DFT results

1. C2GaHf4Sn (P-6m2, no. 187): PBEsol modulus of rigidity 105 GPa, Young's modulus E 256 GPa
2. Mg2N7Ti5 (C2/m, no. 12): r²SCAN modulus of rigidity 199 GPa, Young's modulus E 473 GPa
3. Ca3WN3 (Cmcm): r²SCAN modulus of rigidity 53 GPa, Young's modulus E 132 GPa
4. C9Mo4Sc3Zr2 (R-3m, no. 166): r²SCAN modulus of rigidity 131 GPa, Young's modulus E 335 GPa
5. HgGa2Si6Se2 (P-3m1): r2SCAN+rVV10 modulus of rigidity 26 GPa, Young's modulus E 64 GPa
6. MgO12Pd4Zn7 (P-4m2, no. 115): r²SCAN modulus of rigidity 36 GPa, Young's modulus E 102 GPa
7. BMgRh (Pnma, no. 62): r²SCAN modulus of rigidity 73 GPa, Young's modulus E 189 GPa
8. GeScTeZr (R3m, no. 160): r²SCAN modulus of rigidity 52 GPa, Young's modulus E 129 GPa
9. Se3Sr (P-4, no. 81): r2SCAN+rVV10 modulus of rigidity 24 GPa, Young's modulus E 60 GPa
10. FeNi2O3 (Immm, no. 71): r²SCAN modulus of rigidity 77 GPa, Young's modulus E 206 GPa
11. As5S3Th4 (P4mm, no. 99): r2SCAN+rVV10 modulus of rigidity 57 GPa, Young's modulus E 144 GPa
12. CoNbS6Ti2 (R-3, no. 148): r²SCAN modulus of rigidity 54 GPa, Young's modulus E 128 GPa
13. Au3Ge2P6Si3 (I-43m, no. 217): r²SCAN modulus of rigidity 47.1 GPa, Young's modulus E 121 GPa
14. Bi12TiO20 (I23): r²SCAN modulus of rigidity 32 GPa, Young's modulus E 81 GPa
15. Cs2GaTe4Tl (C2/c, no. 15): r²SCAN modulus of rigidity 7 GPa, Young's modulus E 18 GPa
16. Br2NiPtS2 (P-3m1, no. 164): r2SCAN+rVV10 modulus of rigidity 23 GPa, Young's modulus E 58 GPa